DFT results

formula & symmetry & case & theory & remark & result \\
\hline
tetragonal Ni2CuAl & I4/mmm & - & r2SCAN & - & shear modulus G 79 GPa; Young's modulus E 207 GPa \\
rhombohedral Ti5Si(11-20) surface & R32 & - & r2SCAN & - & E_surf 2.1 J m⁻² \\
KAlGeO4 & P21 & neutral O vacancy, O-rich & r2SCAN & - & defect formation enthalpy ΔH_f 3.6 eV \\
trigonal Lu2WO6 & P321 & neutral vacancy on the O sublattice (VO) & r2SCAN & - & vacancy-induced change in total magnetic moment 0.00 Bohr magnetons \\
tetragonal Ta3S & P4/nmm & - & r2SCAN+rVV10 & - & calculated density 13.85 g/cc; cohesive energy of the solid 7.56 eV atom⁻¹; DOS at the Fermi level 0.56 per eV per atom \\
monoclinic lanthanum orthotantalate & C2/c & - & HSE06 & - & formation energy from the elements -3.4 eV atom⁻¹ \\
tetragonal LiAc2AgO4(211) surface & P4/mmm & - & r2SCAN & - & E_surf 0.8 J m⁻² \\
RbBaAu3 & Cmcm & (010) surface & r2SCAN & - & E_surf 0.1 J m⁻² \\
orthorhombic MgNiGa2 & Cmcm & - & HSE06 & - & calculated VBM–CBM gap 0.0 eV \\
rhombohedral Er2GeI2 & R-3m & - & HSE06 & 4f levels left out & calculated VBM–CBM gap 0.5 eV \\
rhombohedral HfTaMoC3 & R3m & - & a learned potential, on a structure that the potential relaxed and DFT didn't & - & mean atomic volume of the structure optimised with a machine-learned potential and not with DFT 11.08 Å3/atom; formation energy from a machine-learning potential on its own relaxed structure without DFT relaxation -0.598 eV atom⁻¹; ML-potential decomposition energy (negative if stable, structure relaxed by the potential and not by DFT) 105 meV/atom \\
monoclinic HfW7(110) surface & C2/m & - & r2SCAN & - & E_surf 3.6 J m⁻² \\